Computed values

Task: estimate the rev-vdW-DF2 result for Ru(cyclo[CH2CHCHCHCHCH])(CO)3 adsorbed on Ru(0001) precovered with 7.5 CO per nm² (1.59 nm² cell) (remark: this method missed its lab check on clean surfaces).
Answer: formation energy ΔE$_{f}$ with respect to solid ruthenium and gaseous CH$_{4}$, H$_{2}$O and H$_{2}$ 9.32 eV

Task: estimate the HSE06 (relaxed in HSE06) result for F on O's site in amorphous InGaZnO4 of low density (5.53 g/cm³) (at an O site originally bonded to Zn at 1.84 Å, Zn at 1.87 Å, In at 2.11 Å, Fermi level at the conduction band minimum, against ½F2 and ½O2) (remark: a learned potential made the glass; not checked against measurements; one site in one model; may include the glass's own relaxation; includes a lasting rearrangement of the glass; the glass itself moved as HSE06 relaxed it).
Answer: formation energy at charge +1 -1.18 eV

Task: estimate the RPBE//rev-vdW-DF2 result for Mo(PF$_{3}$)$_{2}$ adsorbed on the Mo(110) surface (remark: the same calculation in rev-vdW-DF2 missed its lab check; some starts fell apart, so it may be short-lived).
Answer: formation energy ΔE$_{f}$ with respect to solid molybdenum and gaseous HF, PH$_{3}$ and H$_{2}$ -3.47 eV